{"compound": "Cs4RbK3F8 (cesium rubidium potassium fluoride)", "space_group": "R-3m, #166", "method": "r2SCAN", "ab-plane effective electron mass [m0]": 0.46, "me*[001] [m0]": 0.56}
{"compound": "MgHf3N4 (magnesium hafnium nitride)", "space_group": "Pm-3m, #221", "method": "r2SCAN", "single-crystal elastic constant C11 [GPa]": 545, "single-crystal elastic constant C12 [GPa]": 117, "single-crystal elastic constant C44 [GPa]": 177}
{"compound": "EuLu2F8 (europium lutetium fluoride)", "space_group": "C2/m, #12", "system": "151Eu Mössbauer effect", "method": "r2SCAN", "isomer shift at Eu nuclei (EuF3 standard) [mm/s]": -16.4, "e²qQ for Eu [mm/s]": 9.08, "electric field gradient Vzz at Eu [×10²¹ V/m²]": 7.22, "europium electric field gradient (EFG) asymmetry parameter": 0.33}
{"compound": "BaSnP (barium tin phosphide)", "space_group": "P4/nmm, #129", "system": "119Sn Mössbauer effect", "method": "r²SCAN+rVV10", "Sn isomer shift δ (vs. CaSnO3 or SnO2) [mm/s]": 2.41, "QS(Sn) [mm/s]": 2.04, "electric field gradient Vzz at Sn [×10²¹ V/m²]": -24.6, "tin electric field gradient (EFG) asymmetry parameter": 0.00}
{"compound": "KRh2P2 (potassium rhodium phosphide)", "space_group": "I4/mmm, #139", "method": "r2SCAN", "R at λ = 450 nm [%]": 45, "R at λ = 550 nm [%]": 34, "R at λ = 633 nm [%]": 32, "R at λ = 650 nm [%]": 32}
{"compound": "intermetallic Nb2AuGa3", "space_group": "P63/mmc, #194", "method": "r2SCAN", "interband part of Im ε(ω) at a photon energy of 3 eV": 15, "interband part of Im ε(ω) at a photon energy of 5 eV": 15}
{"compound": "intermetallic CuAu3Ga2", "space_group": "Pmmn, #59", "method": "r2SCAN", "electric field gradient Vzz at Cu [×10²¹ V/m²]": -2.14, "copper electric field gradient (EFG) asymmetry parameter": 0.17, "magnitude of CQ(Cu) [MHz]": 11.4, "frequency of the uppermost Cu NQR line [MHz]": 5.73, "electric field gradient Vzz at Ga [×10²¹ V/m²]": -6.64, "gallium electric field gradient (EFG) asymmetry parameter": 0.02}
{"compound": "BaZnMn2F8 (barium zinc manganese fluoride)", "space_group": "P2/m, #10", "method": "r²SCAN+U", "magnetic moment per atom [Bohr magnetons per atom]": 0.00}
{"compound": "FeZr6Cl14 (iron zirconium chloride)", "space_group": "Cmce, #64", "method": "r²SCAN+rVV10", "electron effective mass along [010] [m0]": 16, "electron effective mass along a [m0]": 30, "me*[001] [m0]": 32}
{"compound": "orthorhombic Sb2Se3", "space_group": "Pnma", "method": "r²SCAN+rVV10", "antimony 5s occupation number per atom": 1.8, "barycentre of the filled part of the Sb 5s band referenced to the valence band edge Ev [eV]": -8.71, "antimony 5p occupation number per atom": 2.6, "selenium 4p occupation number per atom": 4.4, "barycentre of the filled part of the Se 4p band referenced to the valence band edge Ev [eV]": -2.58}
{"compound": "Rh2CrGe", "space_group": "I4/mmm", "method": "r2SCAN", "slope of ln(magnetic moment) vs. ln(volume)": 0.96, "incompressibility K [GPa]": 212}
{"compound": "FrGdCdSe3", "space_group": "Cmcm", "method": "r²SCAN+rVV10", "formation energy from the elements [eV per atom]": -1.57}
{"compound": "CuO3Se", "space_group": "P-1, #2", "method": "r²SCAN+U", "average partial charge on copper by Bader partitioning [e]": 1.28, "average partial charge on selenium by Bader partitioning [e]": 2.08, "average partial charge on oxygen by Bader partitioning [e]": -1.12}
{"compound": "K3Bi3US8 (potassium bismuth uranium sulfide)", "space_group": "R-3m, #166", "method": "HSE06", "calculated band gap Eg [eV]": 2.25}
{"compound": "MgHgBr2 (magnesium mercury bromide)", "space_group": "R-3m, #166", "method": "HSE06", "calculated band gap Eg [eV]": 2.60}
{"compound": "K2Pa(PO4)2", "space_group": "P-3", "method": "r2SCAN", "formation energy from the elements [eV per atom]": -2.82}
{"compound": "intermetallic FePd5Zn4", "space_group": "P4/mmm, #123", "method": "r2SCAN", "iron 3d occupation number per atom": 6.5, "EF-referenced center of mass of the occupied Fe 3d partial DOS [eV]": -3.75, "palladium 4d occupation number per atom": 9.5, "EF-referenced center of mass of the occupied Pd 4d partial DOS [eV]": -3.42, "zinc 3d occupation number per atom": 10, "EF-referenced center of mass of the occupied Zn 3d partial DOS [eV]": -7.51}
{"compound": "intermetallic BaAu2In2", "space_group": "Pnma, #62", "method": "r2SCAN", "real relative permittivity (n² − k²) at 633 nm": -10, "ε2 at 633 nm": 12}
{"compound": "RbH5", "space_group": "C2/m", "method": "r2SCAN", "average partial charge on rubidium by Bader partitioning [e]": 0.84, "average partial charge on hydrogen by Bader partitioning [e]": -0.17}
{"compound": "YAg2Sn3Se6 (yttrium silver tin selenide)", "space_group": "C2/m, #12", "method": "r²SCAN+rVV10", "silver 4d occupation number per atom": 9.8, "EF-referenced center of mass of the occupied Ag 4d partial DOS [eV]": -3.84, "yttrium 4d occupation number per atom": 1.8, "tin 5s occupation number per atom": 1.8, "EF-referenced center of mass of the occupied Sn 5s partial DOS [eV]": -5.94, "tin 5p occupation number per atom": 1.7}
{"compound": "Ra2AmB6O12", "space_group": "R-3", "method": "r2SCAN", "americium 6d occupation number per atom": 0.7, "EF-referenced center of mass of the occupied Am 6d partial DOS [eV]": -7.24, "americium 5f occupation number per atom": 6.9, "EF-referenced center of mass of the occupied Am 5f partial DOS [eV]": -0.20, "boron 2p occupation number per atom": 1.0, "EF-referenced center of mass of the occupied B 2p partial DOS [eV]": -9.17}
{"compound": "ScMg2Co", "space_group": "P4mm", "method": "r2SCAN", "average partial charge on scandium by Bader partitioning [e]": 1.28, "average partial charge on magnesium by Bader partitioning [e]": 0.55, "average partial charge on cobalt by Bader partitioning [e]": -2.38}
{"compound": "La2Zr3Ge4 (lanthanum zirconium germanide)", "space_group": "P21/c, #14", "method": "r2SCAN", "magnetic moment per atom [Bohr magnetons per atom]": 0.10}
{"compound": "intermetallic Sc13Al2", "space_group": "P-1, #2", "method": "r2SCAN", "first-neighbor distance r(Sc–Al) [Å]": 2.82, "Sc–Sc nearest-neighbor distance [Å]": 3.03}
{"compound": "BaCr2Se4 (barium chromium selenide)", "space_group": "Pmmn, #59", "method": "r²SCAN+rVV10", "electron density-of-states effective mass [m0]": 5.8, "effective DOS Nc (T = 300 K) [cm⁻³]": 3.5e+20, "spacing of the two lowest conduction bands in the spin channel of the CBM [eV]": 0.00, "effective hole mass [m0]": 2.3, "mh* (DOS) [m0]": 2.8, "effective density of states in the valence band at 300 K [cm⁻³]": 1.2e+20}
{"compound": "As2Cl6Hg", "space_group": "C2/c, #15", "method": "r²SCAN+rVV10", "calculated band gap Eg [eV]": 0.00}
{"compound": "B3Ba3BiO9", "space_group": "R-3, #148", "method": "r2SCAN", "first-neighbor distance r(B–O) [Å]": 1.36, "first-neighbor distance r(Bi–O) [Å]": 2.35, "first-neighbor distance r(Ba–O) [Å]": 2.65}
{"compound": "AgIn(SO4)2", "space_group": "R-3", "method": "r2SCAN", "average partial charge on silver by Bader partitioning [e]": 0.81, "average partial charge on indium by Bader partitioning [e]": 2.16, "average partial charge on sulfur by Bader partitioning [e]": 4.08, "average partial charge on oxygen by Bader partitioning [e]": -1.39}
{"compound": "Sc2Te2S2O13", "space_group": "P-1", "method": "r2SCAN", "single-crystal elastic constant C24 [GPa]": 0.0, "single-crystal elastic constant C25 [GPa]": -3.3, "single-crystal elastic constant C26 [GPa]": 11.4, "single-crystal elastic constant C34 [GPa]": -6.5, "single-crystal elastic constant C35 [GPa]": -8.3, "single-crystal elastic constant C36 [GPa]": 9.7}
{"compound": "Cu3S4Si", "space_group": "Pmn21, #31", "method": "r2SCAN", "R at λ = 450 nm [%]": 19, "R at λ = 550 nm [%]": 16, "R at λ = 633 nm [%]": 14, "R at λ = 650 nm [%]": 13}
{"compound": "Ba2Cr3La3O15Ti2", "space_group": "Cmmm, #65", "method": "r²SCAN+U shifted to the HSE06 gap", "index of refraction for a-polarized light (589 nm)": 2.35, "refractive index along the b axis at 589 nm": 2.37, "refractive index nc at 589 nm": 2.33}
{"compound": "AgS2 (silver sulfide)", "space_group": "Cc, #9", "method": "r2SCAN", "shear modulus G [GPa]": 11.1, "Young's modulus of elasticity [GPa]": 30.0, "transverse contraction ratio": 0.35, "volumetric mass density [g cm⁻³]": 4.39, "incompressibility K [GPa]": 31.5, "Ranganathan–Ostoja-Starzewski anisotropy index": 1.6}